Calculated properties

1. wurtzite gallium mononitride (No. 186), Au substituting for Ga (Au_Ga): DD-RSH-CAM distance from the Au atom to its nearest neighbour, N (charge +1) 2.13 Å, displacement of the Au atom from the lattice site (charge +1) 0.02 Å, distance from the Au atom to its nearest neighbour, N (charge 0) 2.11 Å, displacement of the Au atom from the lattice site (charge 0) 0.21 Å, distance from the Au atom to its nearest neighbour, N (charge -1) 2.14 Å, displacement of the Au atom from the lattice site (charge -1) 0.20 Å